1. In1 Ir1 O4 (space group I41md): HSE computed electronic band gap 1.13 eV
2. CaTi2WO8 (space group C2/m): r²SCAN computed electronic band gap 2.38 eV
3. Ba2 Hf1 Ir1 O6 (space group Fm-3m): r²SCAN computed electronic band gap 0.00 eV
4. TaTeSe (space group P21/m): HSE computed electronic band gap 0.00 eV
5. Np1 O6 V2 (space group C2/m): r2SCAN+U computed electronic band gap 0.99 eV
6. La1 Mn1 O1 Sb1 (space group P4/nmm): HSE computed electronic band gap 1.23 eV
7. MnTe6O13 (space group R-3): HSE computed electronic band gap 3.52 eV
8. Cr1 S1 Te1 (space group R-3m): r2SCAN+rVV10 computed electronic band gap 0.00 eV